With PBEsol, we obtain for Ta substituting for Hf (13-fold site) in Hf3Pd4Ge2Si2 (space group C2/m) (1 in 9) a near-Fermi-level density of states (DOS, window half-width ≈ 0.4 eV) of 0.375 states/eV per atom.
Calculations on a neutral Mg vacancy (site 2 of 3) in Mg5Y3 (space group Cmmm) (32-atom cell) with HSE06 yield a near-Fermi-level density of states (DOS, window half-width ≈ 0.4 eV) of 0.688 states/eV per atom.
With PBEsol, we obtain for a neutral oxygen-site vacancy (VO) (site 2 of 4) in Nb3Ba4O10 (space group I4/mmm) (34-atom cell) a near-Fermi-level density of states (DOS, window half-width ≈ 0.4 eV) of 0.320 states/eV per atom.
Calculations on a tellurium dopant on an arsenic site (TeAs) in AlIn3N3As (space group Pm) (1 in 4) with PBEsol yield a near-Fermi-level density of states (DOS, window half-width ≈ 0.4 eV) of 0.192 states/eV per atom.
Calculations on Al2Cu9Sc (space group C2/m) with r²SCAN+D3(BJ)-ATM yield a near-Fermi-level density of states (DOS, window half-width ≈ 0.4 eV) of 0.446 states/eV per atom.
With r²SCAN+SOC, we obtain for a neutral interstitial hydrogen atom (H_i) in Ge4Si11C (space group Cm) (32-atom cell) a near-Fermi-level density of states (DOS, window half-width ≈ 0.4 eV) of 0.078 states/eV per atom.
With BLYP, we obtain for a gallium dopant on a zinc site (GaZn) (site 2 of 3) in ordered SrZn2In0.5Al1.5 (space group C222) (1 in 12) a near-Fermi-level density of states (DOS, window half-width ≈ 0.4 eV) of 0.367 states/eV per atom.
With HISS, we obtain for InZr2N (space group P21/m) a near-Fermi-level density of states (DOS, window half-width ≈ 0.4 eV) of 0.417 states/eV per atom.
Calculations on a neutral yttrium-site vacancy (VY) in BiYLaTe (space group R3m) (52-atom cell) with r²SCAN+SOC yield a near-Fermi-level density of states (DOS, window half-width ≈ 0.4 eV) of 0.395 states/eV per atom.
Calculations on Cu4RhNb (space group F-43m) with PBEsol yield a near-Fermi-level density of states (DOS, window half-width ≈ 0.4 eV) of 0.404 states/eV per atom.
Calculations on a phosphorus dopant on a tellurium site (PTe) in Y5Te (space group P4/mmm) (1 in 4) with HSE06 yield a near-Fermi-level density of states (DOS, window half-width ≈ 0.4 eV) of 1.135 states/eV per atom.
Calculations on YAg2Al2 (space group Fmmm) with TM yield a near-Fermi-level density of states (DOS, window half-width ≈ 0.4 eV) of 0.495 states/eV per atom.
Calculations on a neutral Te interstitial in Y6Sb2As3Te (space group P-1) (36-atom cell) with BEEF-vdW yield a near-Fermi-level density of states (DOS, window half-width ≈ 0.4 eV) of 0.241 states/eV per atom.
Calculations on a neutral Cu vacancy in CoCuAl (space group P3m1) (27-atom cell) with BLYP yield a near-Fermi-level density of states (DOS, window half-width ≈ 0.4 eV) of 0.848 states/eV per atom, an electron spin polarization in an energy window around E_F of -45.17 %, a total spin magnetic moment of the cell of 9.968 μ_B and a maximum local spin moment of 1.161 μ_B.
With HSE06, we obtain for a neutral native platinum interstitial (Pt_i) in Bi5PtSr8 (space group I-4) (28-atom cell) a near-Fermi-level density of states (DOS, window half-width ≈ 0.4 eV) of 0.144 states/eV per atom.
With r²SCAN+SOC, we obtain for Ru2Ca2O7 (space group I41/amd) a near-Fermi-level density of states (DOS, window half-width ≈ 0.4 eV) of 0.689 states/eV per atom.
With r2SCAN, we obtain for SnNiBaGe2 (space group Fmm2) a near-Fermi-level density of states (DOS, window half-width ≈ 0.4 eV) of 0.400 states/eV per atom.
With MS-PBEl, we obtain for Sc3Se2 (space group Pnma) a near-Fermi-level density of states (DOS, window half-width ≈ 0.4 eV) of 0.572 states/eV per atom.
Calculations on a nickel dopant on a silver site (NiAg) in Cu4AgTi3 (space group Pmm2) (1 in 4) with HSE06 yield a near-Fermi-level density of states (DOS, window half-width ≈ 0.4 eV) of 0.563 states/eV per atom.
Calculations on InCuNiHf (space group F-43m) with r2SCAN yield a near-Fermi-level density of states (DOS, window half-width ≈ 0.4 eV) of 0.404 states/eV per atom.
Calculations on a neutral interstitial nitrogen atom (N_i) in ZnSc3O (space group P63/m) (30-atom cell) with HSE06 yield a near-Fermi-level density of states (DOS, window half-width ≈ 0.4 eV) of 0.582 states/eV per atom.
With vdW-DF-cx, we obtain for CoIrZr2 (space group R-3m) a near-Fermi-level density of states (DOS, window half-width ≈ 0.4 eV) of 0.802 states/eV per atom and a maximum local spin moment of 1.097 μ_B.
Calculations on Cu4AuRh (space group F-43m) with HLE17 yield a near-Fermi-level density of states (DOS, window half-width ≈ 0.4 eV) of 0.353 states/eV per atom.
Calculations on a cadmium dopant on an aluminum site (CdAl) in Al2Pt7CaBa2 (space group C2/m) (1 in 6) with r²SCAN+SOC yield a near-Fermi-level density of states (DOS, window half-width ≈ 0.4 eV) of 0.400 states/eV per atom.